KNaSO4 in P3m1 by r2SCAN => density 2.72 g/cm³, energy above competing phases 14 meV/atom, cohesive energy 4.32 eV/atom
Mn₂OF₅ in P1 by r2SCAN+U => energy of formation -2.5 eV/atom
LiNi2OsO6 in Pmn21 by r2SCAN => density 6.82 g/cm³, cohesive energy 4.89 eV/atom, states at Fermi level 0.055 per eV per atom
cobalt chromium vanadium oxide CoCrVO₇ in P1 by r2SCAN => volume 12 Å³/atom
spinel cobalt ferrite in Fd3̄m by PBE => largest atomic moment 3.27 μB, magnetisation 0.80 T, size of the spin polarisation at Fermi level 4 %, lead of parallel spins over the best other order -56 meV per magnetic atom; vs expt.: saturation magnetisation = 0.534 T (spinel, 298 K)
alpha-silver metavanadate in C2/c by r2SCAN+rVV10 => density 5.06 g/cm³, energy above competing phases 24 meV/atom, cohesive energy 5.19 eV/atom; vs expt.: AgVO3 (orthorhombic): density = 5200 kg/m³
Tl₂AuSbSe₃ in P2₁3 by r2SCAN+rVV10 => density 7.70 g/cm³, cohesive energy 3.01 eV/atom
barium copper sulfide BaCu₂S₂ in Fmmm by r2SCAN => net moment 0.0 μB/atom